Computed values

formula	system	method	remark	infrared intensity (per cell, field normal to the surface) [km/mol]
α-cristobalite SiO2(101) with 4.9 single silanols per nm²	band of the Si-O stretch of O bonded to Si and Y (the lower in wavenumber of 2 such; one mode per cell) at the reacting site after the step Y-O-H* + HfCl4 → Y-O-HfCl3* + HCl (earlier: YCp3 binds at O-H and loses Cp as CpH, then H2O replaces the grafted group's Cp with OH, releasing CpH (twice)), 1.6 nm² cell	rev-vdW-DF2	not checked against measurements; one OH had gained or lost an atom beforehand, which the equation doesn't show; the product may have lower forms	0.2
bare Rh(111)	band of the symmetric Rh-C stretch of CH2 bonded to C and two Rh (mixed with the skeletal bend at CH2 bonded to C and two Rh; skeletal bend at Rh bonded to C and 9 Rh; one mode per cell) at the reacting site before the step Et* + H* → C2H6 (earlier: C2H6 dissociates at a bond to H), 1.0 nm² cell	rev-vdW-DF2	not checked against measurements	0.1